DFT results

Crystal	Symmetry	System	Functional	Remark	Result
amorphous oxide of In and Ga in the atomic ratio 1:2	-	O atom (of a hydroxyl; neighbours Ga at 1.87 Å (which has 4 O), Ga at 2.00 Å (5 O); H at 0.982 Å; 0.98 Å from the defect) at interstitial H (charge -1; as a hydroxyl; nearest metals Ga at 2.3 Å, Ga at 2.4 Å, Ga at 2.6 Å, Ga at 3.0 Å and In at 3.3 Å)	r2SCAN	such values missed their lab check; a learned potential made the glass; metals trap two of the electrons, and in HSE06 such forms are almost never as stable as charge +1	¹⁷O quadrupole coupling C_Q (eQV_zz/h) 6.59 MHz; asymmetry parameter of the nuclear quadrupole interaction 0.67
Ta2AlC	P63/mmc, No. 194	manganese incorporated on the aluminum sublattice (MnAl)	r2SCAN	-	local magnetic moment on Mn 3.77 μB; defect relaxation volume 1.6 Å3; closest Mn-Ta contact 2.87 Å; closest Mn-Al contact 3.01 Å
GaAs (F-43m) at a substitutional Hg doping level of 3.4×10²⁰ cm⁻³ (Ga-site dopant fraction x = 1.56%)	-	periodically repeated neutral dopants, lattice constants fixed at the undoped r2SCAN values	r2SCAN	not checked against measurements	SOC correction to EV − EF in a rigid-band model of the pristine host at equal hole density 0.086 eV
Hf adatom on free-standing O-doped 1H-WSe2 monolayer (one upper-face Se replaced by O)	-	-	RPBE on r²SCAN+rVV10 geometries	not checked against measurements; the top is a crossing of two electronic states; a trap on the path costs more to leave; from below, a trap on the path costs more to leave; the highest hop lies on one face, not in the crossing	energy barrier for penetration through the sheet from above, measured from the landing site 1.92 eV; energy barrier for penetration through the sheet from below, measured from the landing site 0.23 eV
InN (P63mc) with Si on 2.78% of the In sites (8.9×10²⁰ cm⁻³)	-	periodic array of neutral dopants, at the undoped r2SCAN lattice, no spin-orbit coupling	LAK on r²SCAN geometries	the same calculation in HSE06 missed its lab check	calculated energy gap change due to doping, between the band edges of host character -0.029 eV
Co diffusion along the Σ13 (31-40)[0001] symmetric tilt grain boundary in hcp Ru	-	-	RPBE	the same calculation in r2SCAN missed its lab check	solute segregation energy from the preferred site in bulk ruthenium (negative for binding) -0.45 eV
fluorinated monoclinic HfO2(-111) surface with 18.3 F atoms per nm²	-	one impact of a neutral 75 eV Ar atom, incident along the normal, aimed at a point 0.1 Å from the middle of the widest gap between the top atoms, on a line that passes 1.73 Å from F 1.0 Å above the top and 1.85 Å from F 0.3 Å above the top, slab at 0 K, depths below the host's highest atom, negative above it	r²SCAN molecular dynamics	one trajectory, not a mean	increase in potential energy at t = 0.7 fs -0.03 eV; increase in potential energy at t = 4.1 fs -0.01 eV; increase in potential energy at t = 7.5 fs 0.39 eV; increase in potential energy at t = 11 fs 2.44 eV; increase in potential energy at t = 14.5 fs 11.36 eV; increase in potential energy at t = 19.5 fs 54.44 eV
Si2H6(ads) → SiH3SiH2(ads) + H(ads) on Si-terminated tetragonal MoSi2(112), CO-precovered at 9.7 nm⁻²	-	1.24 nm² surface supercell	optB88-vdW//rev-vdW-DF2	the same calculation in rev-vdW-DF2 missed its lab check on clean surfaces' barriers; the surface itself rearranges; the layer has a lower arrangement that the search missed; the layer rearranges into a higher form than its reference, and a lower one may exist; may include a further rebuilding of the surface; a lower path may have been missed; the top lies below the separated reactants or products	forward barrier Ea,fwd, referenced to the adsorbed reactant 0.35 eV
amorphous oxide of In and Zn in the atomic ratio 1:5	-	O atom (bonded to 3 Zn; 3.21 Å from the defect) at an O vacancy (charge 0; the missing O was bonded to 4 Zn; nearest metals Zn at 1.6 Å, Zn at 1.7 Å, Zn at 1.8 Å, Zn at 2.0 Å and Zn at 3.4 Å)	HSE06 on r²SCAN geometries	such values missed their lab check; a learned potential made the glass	¹⁷O quadrupole coupling C_Q (eQV_zz/h) 4.80 MHz
GaAl7N8	Cm	interstitial Mn, an ordered alloy	r²SCAN with HSE06 band edges	a lower state may be missing	highest thermodynamically stable charge state 4 e
CH3CH2I* → C2H5* + I* on EtCp-precovered Mo(110) (2.3 EtCp/nm²)	-	1.75 nm² surface supercell	rev-vdW-DF2	the barrier may be too high, as the path starts above the reactants' lowest state; the barrier may be too low, as DFT didn't follow the whole path	stretched C-I bond length in the TS geometry (bond breaking) 2.73 Å; modulus of the imaginary harmonic frequency of the transition structure on a rigid slab 145 cm^-1; q_ads(TS), net Bader charge -0.40 e; ΔE_ZPE‡ for the forward reaction -0.06 eV
amorphous SiO2 with 4.1 OH/nm²	-	band of the Si-O stretch of OH bonded to Si (mixed with the antisymmetric Si-O stretch of O bonded to two Si; the lower in wavenumber of 2 such; one mode per cell) at the reacting site after the step O-H* + O-Si(nPr)Cl2* → (O)2Si(nPr)Cl* + HCl (earlier: Si(nPr)Cl3 binds at O-H and loses Cl as HCl), 1.5 nm² supercell	PBEsol	not checked against measurements; one small patch, and a learned potential made the glass; the product may have lower forms; rough, from few k-points	IIR per cell (in-plane, x + y) 180 km/mol
alpha-Al2O3	R-3c	C on O's site, net spin 1 μB at charge +3 and 0 μB at charge +2	r2SCAN	it has rearranged away from the named sites; such energies were too low in their lab check	vertical emission energy for radiative electron capture at charge state +3 3.90 eV; vertical absorption energy for exciting a valence band electron to the defect at charge +3 3.26 eV
CaMgSi2O6 (amorphous)	-	reaction Mg-O + HF → Mg-F + H-O of one molecule with one Mg-O bond, minimum over the sampled bonds of this type	r²SCAN+rVV10	this method missed its lab check on reaction energies; a learned potential made the glass; the search is unsure in glasses with a metal; the attacked bond doesn't fully break	reaction energy relative to the gas-phase molecule and the pristine glass (negative = exothermic) -1.90 eV
copper dialuminide	I4/mcm, No. 140	randomly distributed substitutional Ni on Cu sites, 19% of Cu sites, equivalent to 6.2 per 100 total lattice sites, no thermal vibrations, isotropic average	r²SCAN + Kubo-Greenwood on PBEsol geometries	the extrapolation to zero broadening is over 20% unsure; may be somewhat high, as the method gives the perfect crystal a resistivity too	residual electrical resistivity 4.1 uOhm cm; ρ_res/c (c = defect concentration) 0.66 μΩ cm per % of sites
In-site vacancy near the interface of Al2O3 atop In-terminated InP(001)	-	interface 1 (Al2O3 on the upper cation-terminated (001) face of InP), 1.2 Å into InP, bonded to 2 O + 2 P	TASK	one site in one model; the same calculation in HSE06 missed its lab check	effective Hubbard correlation energy U of the defect at charge -2 -0.05 eV